Calculated properties

Task: estimate the r²SCAN+rVV10 result for the reaction [C5H7O2]* + MoO2Cl2 → Cl* + [C5H7O2]MoO2Cl* at a full inhibitor layer of acetylacetone (enol) (bound by Hacac + OH* → C5H7O2* + H2O; 3.0 per nm²) on hydroxylated m-ZrO2(-111), bridging OH coverage 4.5 nm⁻² (1.33 nm² surface unit cell) (remark: an unconfirmed saddle).
Answer: Bader charge of the reacting Zr atom at the transition state 2.65 e, Bader charge of the reacting O atom at the transition state -1.23 e, Bader charge of the reacting Mo atom at the transition state 2.62 e and Bader charge of the reacting Cl atom at the transition state -0.66 e